First-principles data

Fe4IrAl5, film, in (110) orientation,, film thickness ~8 Å
functional: GGA-PBEsol
net magnetic moment: 0.54 μB/atom

TaVFe2P2 in Pmn21
functional: MS1
calculated band gap: 0.00 eV

rhombohedral Sc4Ir2PdZn in R-3m, Ga on the Zn site (Ga_Zn), on 1 of 4 sublattice sites
functional: GGA-PBEsol
substitution energy: -0.26 eV

triclinic InAl2AsSb2 in P1, neutral Sb vacancy defect (v_Sb) (next to 1 Al and 3 In), 48-atom simulation cell, with respect to the elemental phases
functional: HSE
remark: doubtful: it includes the strain energy of another functional's geometry
formation energy: 2.25 eV

BaFeS2O8 in P-3, neutral S vacancy, 36-atom cell, from the pure elements
functional: r²SCAN+rVV10
remark: doubtful: it includes the strain energy of another functional's geometry
formation energy: 8.24 eV

orthorhombic Ba4Y4SbAs3 in Amm2
functional: MACE-MPA-0 (machine-learned potential)
formation energy: -0.88 eV/atom

CaLa2ThN4 in I4/mmm
functional: r²SCAN
mean electron effective mass: 0.35 m_e

IrNiSi in F-43m, Sb substituting for Si, 1 in 8
functional: r²SCAN
density of states within about 0.4 eV of the Fermi level: 0.380 states/eV per atom

CaNiAsN in P4/nmm, (100) surface, 3.7 Å film
functional: HSE
remark: doubtful: it includes the strain energy of another functional's geometry
surface energy: 0.97 J/m2

orthorhombic La2Cu2O5 in Pbam, Ca on the La site (Ca_La), on 1 of 8 sublattice sites
functional: AM05
remark: doubtful: it includes the strain energy of another functional's geometry
substitution energy: 2.02 eV

rhombohedral Ba2PI in R-3m, neutral P on the I site (P_I), 28-atom supercell
functional: GGA-PBEsol
net spin moment of the cell: 2 μB
largest spin moment on one atom: 0.698 μB

tetragonal SrInN (1 0 0) surface in P4/nmm, 7.7 Å thick
functional: PET-MAD-S 1.6 (machine-learned potential)
surface energy: 0.85 J/m2

BaLa5S8 in I-4
functional: r²SCAN
density of states within about 0.4 eV of the Fermi level: 0.626 states/eV per atom

IrPd2Sn4, film, in (10-11) orientation,, ~11 Å thick, indexed on the ordered crystal's axes, outermost Sn replaced by Ga
functional: LDA
work function: 4.58 eV

cubic TaCo7 in Fm-3m, neutral Ta vacancy defect (v_Ta), in the tantalum-rich limit, using a cell of 32 atoms
functional: GGA-PBEsol
formation energy: 2.54 eV

hexagonal Pd2AsTe (11-20) surface in P-6m2, 9.9 Å thick
functional: MGGAC
work function: 5.08 eV

monoclinic Ti2W (0 1 0) surface in P21/m, 4.5 Å thick
functional: EAM (force field)
surface energy: 1.68 J/m2

In2Ga4Te5Se, Sb on the Te site (Sb_Te) (site 3 of 5) in a sheet, on 1 of 15 sublattice sites
functional: r²SCAN+D4
remark: doubtful
work function: 5.26 eV

orthorhombic Nb2WReSe8 in Pmm2
functional: r²SCAN+rVV10
remark: doubtful
density of states within about 0.4 eV of the Fermi level: 0.373 states/eV per atom
spin polarisation near the Fermi level: -23.37 %

CaRh2GeP in I4mm, (100) surface, 4.0 Å film
functional: r²SCAN
surface energy: 1.40 J/m2

Sr7TaO8 in Fmm2, close pair
functional: GGA-PBEsol
remark: doubtful
interaction energy of the pair (negative for attraction): -0.644 eV

tetragonal Nb3Au2 in I4/mmm, As on the Au site (As_Au), on 1 of 10 sublattice sites
functional: OFR2
density of states within about 0.4 eV of the Fermi level: 0.615 states/eV per atom

hexagonal Nb2RhAl3 (10-10) surface in P63/mmc, 9.0 Å thick
functional: GGA-PBEsol
work function: 3.96 eV

Zr3AlC2 MAX phase in P63/mmc, O substituting for C, 25% O
functional: GGA-PBEsol
density of states within about 0.4 eV of the Fermi level: 0.385 states/eV per atom